Simulation summary

r2SCAN run on amorphous InGaZnO4, O atom (bonded to 1 Ga and 2 Zn; to 1 Ga and 3 Zn without the defect; 2.96 Å from the defect) at an O vacancy (charge +2; the missing O was bonded to 2 In, 1 Ga and 1 Zn; nearest metals Zn at 2.5 Å, In at 2.5 Å, Ga at 2.7 Å, In at 2.8 Å and Zn at 3.1 Å) (remark: not checked against measurements; a learned potential made the glass; without the cell's charged background, about 0.2 eV higher per unit of positive charge; with the core hole its sign may differ) finished: initial-state O 1s binding-energy shift (relative to its element's mean in the defect-free film) = -0.04 eV, initial-state O 1s binding-energy shift (relative to the same atom without the defect) = -0.49 eV